| Crystal | Symmetry | Case | Functional | Remark | Conduction-band effective mass [mₑ] | expt. |
|---|---|---|---|---|---|---|
| triclinic C<sub>4</sub>H<sub>6</sub>N<sub>4</sub>O<sub>3</sub>S<sub>2</sub> | P-1 | P = 1 GPa | r²SCAN+D3(BJ)-ATM | doubtful | 2.81 | - |
| R-Nb<sub>2</sub>O<sub>5</sub> | - | under biaxial strain of +0.75% in the (100) plane | PBEsol | - | 0.64 | unstrained Nb2O5 (phase not stated): electron mass 3 m_e (density-of-states) |
| tetragonal Ag3 Cu1 S2 | I4<sub>1</sub>/a | under biaxial strain of -0.8% in the (001) plane | PBEsol | doubtful: the result may have an error that comes from the set-up or the analysis | 0.98 | - |
| triclinic C<sub>5</sub>H<sub>4</sub>P<sub>2</sub>O<sub>3</sub>Se<sub>2</sub> | P-1 | - | LDA | doubtful | 2.54 | - |
| monoclinic ordered CuIn<sub>0.5</sub>Al<sub>0.5</sub>O<sub>2</sub> | P2/m | P = 1.5 GPa | LDA | - | 0.57 | - |
| rhombohedral C1 K1 N1 | R3m | P = 20 GPa | BLYP | - | 0.68 | - |
| monoclinic C<sub>6</sub>H<sub>6</sub>S<sub>6</sub> | P2<sub>1</sub>/c | - | r²SCAN | - | 1.58 | - |
| orthorhombic C<sub>4</sub>H<sub>10</sub>N<sub>2</sub>O<sub>4</sub> | P2<sub>1</sub>2<sub>1</sub>2<sub>1</sub> | -1.5% (001) biaxial strain, out-of-plane dimension fixed | rVV10 | - | 3.37 | - |
| monoclinic Br6 I3 Li1 Rb2 | C2/m | - | PBEsol+D3(BJ) | doubtful: it relaxed to a cell whose proportions differ from the given one's by over 8% | 0.73 | - |
| SrLiBi | P-6m2 | - | HSE06 | - | 0.52 | - |
| monoclinic Ca2 Nb2 O7 | C2/m | under biaxial strain of -1% in the (001) plane | PBEsol | doubtful | 2.59 | - |
| tetragonal Li2 Mg1 S4 Si1 | I-4 | under biaxial strain of -2% in the (001) plane | PBEsol | - | 0.50 | - |
| tetragonal N | P4<sub>2</sub>/mnm | - | rev-vdW-DF2 | - | 1.40 | - |
| In4Ga2Se5S | P3m1 | at 4 GPa | GLLB-SC | - | 0.12 | - |
| rhombohedral ordered Mg<sub>0.875</sub>Zn<sub>0.125</sub>O | R-3m | - | mBJ | - | 0.61 | - |
| triclinic Au5 S4 Sc1 | P-1 | - | r²SCAN | - | 0.33 | - |
| triclinic S7 Sb2 | P-1 | - | r²SCAN+D3(BJ) | - | 0.80 | - |
| Na2AlH5 | P4/mmm | +3.6% biaxial strain in the (110) plane, other dimensions held | LDA | - | 0.42 | - |
| AlGaN2 | P3m1 | at 3 GPa | mBJ | - | 0.29 | - |
| tetragonal ordered Cs<sub>0.25</sub>Rb<sub>0.25</sub>K<sub>0.5</sub>CaAs | I4mm | - | r²SCAN | - | 0.26 | - |
| C12H8AuN5O3 | C2 | - | LDA | - | 3.29 | - |
| C4H12I4N2 | P-1 | at 3 GPa | r²SCAN+D3(BJ) | doubtful | 1.15 | - |
| monoclinic C<sub>2</sub>H<sub>8</sub>N<sub>2</sub> | P2<sub>1</sub>/c | P = 3 GPa | r²SCAN+D3(BJ) | - | 0.58 | - |
| hexagonal H1 La1 S1 | P-6m2 | P = 3 GPa | LDA | - | 0.35 | - |